{"formula": "In2AsSb", "sg": "#115", "xc": "RPBE+D3", "E_form [eV atom⁻¹]": -0.17}
{"formula": "B2 PtTi", "xc": "rSCAN", "remark": "doubtful: it includes the strain energy of another functional's geometry", "E_form [eV atom⁻¹]": -0.81}
{"formula": "zirconium tin selenide ZrSnSe4", "case": "two-dimensional crystal", "xc": "r²SCAN", "remark": "doubtful: it includes the strain energy of another functional's geometry", "E_form [eV atom⁻¹]": -0.92}
{"formula": "TiHfSiGe", "sg": "Pmmm", "xc": "r2SCAN+rVV10", "remark": "doubtful: it includes the strain energy of another functional's geometry", "E_form [eV atom⁻¹]": -0.48}
{"formula": "lithium hafnium iridium boride Li3Hf2Ir3B", "sg": "#160", "xc": "LDA", "remark": "doubtful: it includes the strain energy of another functional's geometry", "E_form [eV atom⁻¹]": -0.43}
{"formula": "titanium germanide TiGe2", "sg": "#139", "xc": "PET-MAD-S 1.6 (machine-learned potential)", "E_form [eV atom⁻¹]": -0.20}
{"formula": "indium lithium oxide InLiO", "sg": "#123", "xc": "LDA", "E_form [eV atom⁻¹]": -1.37}
{"formula": "Co2InAsO6", "sg": "#146", "xc": "PBE+U", "E_form [eV atom⁻¹]": -1.60}
{"formula": "NbMoS2Se2", "sg": "#156", "xc": "PBE+D3(BJ)", "E_form [eV atom⁻¹]": -0.92}
{"formula": "NbReS2Se2", "sg": "#156", "xc": "LDA", "remark": "doubtful: it includes the strain energy of another functional's geometry", "E_form [eV atom⁻¹]": -0.77}
{"formula": "La2Sn", "sg": "P63/mmc", "xc": "PBE", "E_form [eV atom⁻¹]": -0.60}
{"formula": "lead zirconium oxide PbZrO3", "sg": "#99", "xc": "SevenNet-0 (machine-learned potential)", "E_form [eV atom⁻¹]": -2.46}
{"formula": "thallium telluride Tl2Te5", "sg": "#87", "xc": "PBEsol", "E_form [eV atom⁻¹]": -0.01}
{"formula": "2H-GeC", "case": "started as wurtzite", "xc": "PBEsol+D3(BJ)", "E_form [eV atom⁻¹]": 0.35}
{"formula": "ZrTiSi2", "sg": "Pmc21", "xc": "rev-vdW-DF2", "remark": "doubtful: it includes the strain energy of another functional's geometry", "E_form [eV atom⁻¹]": -0.82}
{"formula": "barium aluminum tin oxide BaAl2SnO6", "sg": "#121", "xc": "PBEsol", "E_form [eV atom⁻¹]": -2.49}